First-principles data

1. GaAl₂N₃ [No. 146]: LDA (remark: doubtful: it includes the strain energy of another functional's geometry) ΔEf -1.58 eV atom⁻¹